| formula | case | functional | remark | result |
|---|---|---|---|---|
| a free-standing (010) film of 6 cation layers cut from monoclinic (P21/c) HfO2 | at +1.5% biaxial strain, bare | r²SCAN+rVV10 | not checked against measurements; the k-mesh can miss a band edge | ionisation energy (mean of both faces) 8.19 eV; electron affinity (mean of both faces) 3.89 eV; calculated band gap (counting any surface states) 4.3 eV |
| cubic MgO (100) slab model (rock salt, Fm-3m, 7 cation layers, no substrate) | 3×3 cell, bare, doped with 1 Ca for Mg per 79 Å² cell, dopants in the second cation layer | one-shot HSE06 on r²SCAN+rVV10 orbitals and geometries | not checked against measurements; the k-mesh can miss a band edge | ionisation energy (face near the dopants) 6.30 eV; ionisation energy (far face) 6.26 eV; electron affinity (face near the dopants) 1.19 eV; electron affinity (far face) 1.15 eV; calculated band gap (counting any surface states) 5.1 eV |
| free-standing θ-Al2O3(001) slab (C2/m) with 6 cation layers | indexed on a 11.8 × 2.9 × 5.6 Å cell, 2×1 cell, with 1 H2O taken up on each face per 34 Å² cell | one-shot HSE06 on r²SCAN+rVV10 orbitals and geometries | this method missed its lab check; sensitive to the arrangement of H; the k-mesh can miss a band edge | ionisation energy (from the bulk band edge, mean of both faces) 7.84 eV |
| a free-standing (110) film of 2 cation layers cut from rutile (P42/mnm) GeO2 | bare | HSE06 on r²SCAN+rVV10 geometries | this method missed its lab check; the k-mesh can miss a band edge | ionisation energy (from the bulk band edge, mean of both faces) 9.18 eV |
| a free-standing (01-11) film of 4 cation layers cut from hexagonal (P-3m1) La2O3 | indexed on a 3.9 × 3.9 × 6.1 Å cell, bare | HSE06 on r²SCAN+rVV10 geometries | not checked against measurements; the k-mesh can miss a band edge | ionisation energy (mean of both faces) 5.64 eV; electron affinity (mean of both faces) 1.06 eV; calculated band gap (counting any surface states) 4.6 eV |
| polar o-phase (Pca21) ZrO2 (100) film with 6 layers of metal ions and vacuum on both sides | polar axis c, with 1 HCl taken up on each face per 26 Å² cell | one-shot HSE06 on r²SCAN+rVV10 orbitals and geometries | this method missed its lab check; sensitive to the arrangement of H; the k-mesh can miss a band edge | ionisation energy (from the bulk band edge, mean of both faces) 9.18 eV |
| a free-standing (100) film of 6 cation layers cut from β (C2/m) Ga2O3 | indexed on a 12.2 × 3.0 × 5.8 Å cell, bare | one-shot HSE06 on r²SCAN+rVV10 orbitals and geometries | not checked against measurements; the k-mesh can miss a band edge | ionisation energy (mean of both faces) 8.18 eV; electron affinity (mean of both faces) 4.13 eV; calculated band gap (counting any surface states) 4.0 eV |
| unsupported (010) nanosheet comprising 6 cationic layers of m-Hf0.5Zr0.5O2 (P21/c) | Hf and Zr in alternate planes, with 1 H2O taken up on each face per 27 Å² cell | r²SCAN+rVV10 | the same calculation in HSE06 missed its lab check; sensitive to the arrangement of H; the k-mesh can miss a band edge | ionisation energy (from the bulk band edge, face with the higher vacuum level) 7.09 eV; ionisation energy (from the bulk band edge, face with the lower vacuum level) 6.87 eV |
| a free-standing (101) film of 4 cation layers cut from rutile (P42/mnm) TiO2 | bare | r²SCAN+rVV10 | the same calculation in HSE06 missed its lab check; the k-mesh can miss a band edge | ionisation energy (from the bulk band edge, mean of both faces) 6.89 eV |
| polar o-phase (Pca21) HfO2 (001) film with 6 layers of metal ions and vacuum on both sides | polar axis c, 1×2 cell, with 2 × (OH⁻ added on the positive face and H⁺ added on the negative face), doped with 1 Al for Hf and 1 interstitial H per 52 Å² cell, dopants in the middle layers | one-shot HSE06 on r²SCAN+rVV10 orbitals and geometries | not checked against measurements; sensitive to the arrangement of H; the k-mesh can miss a band edge | ionisation energy (polarization's positive face) 7.73 eV; ionisation energy (polarization's negative face) 6.57 eV; electron affinity (polarization's positive face) 2.48 eV; electron affinity (polarization's negative face) 1.32 eV; calculated band gap (counting any surface states) 5.2 eV |
| unsupported (100) thin film of fluorite-structured CeO2 (Fm-3m) with 2 cation layers | bare | r²SCAN+rVV10 | the same calculation in HSE06 missed its lab check; it may have no barrier to the lower form; only metastable; the k-mesh can miss a band edge | ionisation energy (from the bulk band edge, face with the higher vacuum level) 6.66 eV; ionisation energy (from the bulk band edge, face with the lower vacuum level) 6.62 eV |
| a free-standing (101) film of 6 cation layers cut from tetragonal (P42/nmc) ZrO2 | indexed on a 3.6 × 3.6 × 5.2 Å cell, bare, doped with 2 La for Zr and 1 O vacancy per 45 Å² cell, dopants in the middle layers | one-shot HSE06 on r²SCAN+rVV10 orbitals and geometries | not checked against measurements; the doped film is only metastable; the k-mesh can miss a band edge | ionisation energy (face with the higher vacuum level) 7.89 eV; ionisation energy (face with the lower vacuum level) 7.40 eV; electron affinity (face with the higher vacuum level) 2.94 eV; electron affinity (face with the lower vacuum level) 2.45 eV; calculated band gap (counting any surface states) 5.0 eV |
| unsupported (11-20) nanosheet of 3 cation layers taken from the wurtzite polymorph of ZnO (P6_3mc) | bare | r²SCAN+rVV10 | not checked against measurements; the k-mesh can miss a band edge | ionisation energy (mean of both faces) 6.14 eV; electron affinity (mean of both faces) 4.19 eV; calculated band gap (counting any surface states) 1.9 eV |
| a free-standing (-111) film of 6 cation layers cut from monoclinic (P21/c) Hf0.5Zr0.5O2 | Hf and Zr in alternate planes, bare, doped with 1 Sr for Hf and 1 O vacancy per 44 Å² cell, dopants in the second cation layer | r²SCAN+rVV10 | not checked against measurements; includes a move of the O vacancy to the surface; the k-mesh can miss a band edge | ionisation energy (face near the dopants) 6.20 eV; ionisation energy (far face) 6.83 eV; electron affinity (face near the dopants) 2.53 eV; electron affinity (far face) 3.16 eV; calculated band gap (counting any surface states) 3.7 eV |
| unsupported (10-10) nanosheet of 6 cation layers taken from the wurtzite polymorph of AlN (P6_3mc) | in-plane lattice relaxed, with areas as cut, bare | one-shot HSE06 on r²SCAN+rVV10 orbitals and geometries | this method missed its lab check; the k-mesh can miss a band edge | ionisation energy (from the bulk band edge, mean of both faces) 6.84 eV |